r2SCAN molecular dynamics run on clean Si(100)-p(2×2) with buckled dimers, one impact of a neutral 25 eV Ar atom, incident at 75° from the normal, on a line that passes 1.56 Å from Si at the top and 1.55 Å from Si 0.7 Å below the top, slab at 0 K (remark: not checked against measurements; one trajectory, not a mean) finished: number of substrate bonds left broken = 0.00
r2SCAN molecular dynamics run on fluorinated monoclinic HfO2(-111), with 18.3 F per nm², one impact of a neutral 50 eV Xe atom, incident along the normal, on a line that passes 1.14 Å from F 1.0 Å above the top and 1.30 Å from Hf 0.5 Å below the top, slab at 0 K (remark: not checked against measurements; one trajectory, not a mean) finished: N_broken, slab bonds still broken between remaining atoms after relaxing = 15, number of bonds formed in the slab between the remaining atoms after relaxation = 7